Simulation summary

hydroxylated monoclinic HfO2(-111), with 2.3 terminal OH, 2.3 bridging OH and 2.3 H2O per nm², surface O atom (bonded to 3 Hf, and to Ru of the adsorbate; 1.4 Å below the adsorbate-free surface's top heavy atom) beside intact adsorbed RuO4, coverage 0.76 per nm² by r2SCAN on r2SCAN+rVV10 geometries (remark: a bond of the surface opens) -> atoms-in-molecules (AIM) charge on O in the ground state -1.24 e, net Bader charge of the core-ionized oxygen atom, core-hole charge included -0.80 e
β-gallium sesquioxide (C2/m), lithium–calcium defect pair (Li_{i}–Ca_{Ga}), charge 0, on the Ga site with 6 O at 1.94 to 2.07 Å by DFT-r2SCAN -> q_Bader(O) for one atom 0.6 Å from the defect center -1.36 e, q_Bader(Ga) for one atom 1.9 Å from the defect center 1.98 e, q_Bader(Ga) for one atom 2.3 Å from the defect center 1.89 e, q_Bader(O) for one atom 2.4 Å from the defect center -1.33 e, q_Bader(O) for one atom 2.5 Å from the defect center -1.32 e, q_Bader(O) for one atom 2.7 Å from the defect center -1.33 e
La2O3(0001) (hexagonal phase, clean surface), surface O atom (bonded to 3 La, and to C of the adsorbate; 0.5 Å above the adsorbate-free surface's top heavy atom) beside intact adsorbed acetic acid, coverage 0.83 per nm² by r2SCAN on r2SCAN+rVV10 geometries (remark: at best metastable, as a reacted form is lower; a little less sure, as it converged slowly) -> net Bader charge of the core-ionized oxygen atom, core-hole charge included -0.77 e
bixbyite yttrium sesquioxide, zirconium–aluminum defect pair (Zr_{Y}–Al_{Y}), charge +1, on the Y site with 6 O at 2.28 Å and the Y site with 6 O at 2.25 to 2.33 Å by DFT-r2SCAN -> q_Bader(O) for one atom 3.1 Å from the defect center -1.44 e, q_Bader(O) for one atom 3.6 Å from the defect center -1.55 e, q_Bader(Y) for one atom 3.9 Å from the defect center 2.22 e, avg. Bader charge (2 O sites, 4.0 Å from defect center) -1.45 e, q_Bader(Y) for one atom 4.2 Å from the defect center 2.21 e, q_Bader(Y) for one atom 4.6 Å from the defect center 2.20 e
α-cristobalite SiO2(101) with 4.9 single silanols per nm², O atom (in C12H21O5Ti; bonded to O and C; one of 2 alike) of the adsorbed product of the step O-Ti(C5Me5)(OMe)2* + O3 → O-Ti(OMe)2(C5Me5O3)* (earlier: Ti(C5Me5)(OMe)3 binds at O-H and loses OMe as MeOH), coverage 0.61 per nm² by r2SCAN on r2SCAN+rVV10 geometries (remark: the product may have lower forms) -> atoms-in-molecules (AIM) charge on O in the ground state -0.52 e, highest minus lowest initial-state O 1s core-level shift (CLS) among like atoms 0.16 eV
α-aluminum(III) oxide, lanthanum–chlorine defect pair (La_{Al}–Cl_{O}), charge +1 by DFT-r2SCAN -> q_Bader(O) for one atom 4.0 Å from the defect center -1.67 e, q_Bader(O) for one atom 4.9 Å from the defect center -1.67 e, q_Bader(O) for one atom 5.4 Å from the defect center -1.68 e, q_Bader(O) for one atom 5.8 Å from the defect center -1.68 e
HfZrO4 (Pc), Mg on Hf's site next to Y on Zr's site, polar orthorhombic phase, Hf and Zr in alternate (001) planes, charge -1 by DFT-r2SCAN -> q_Bader(O) for one atom 3.9 Å from the defect center -1.39 e, q_Bader(O) for one atom 4.1 Å from the defect center -1.34 e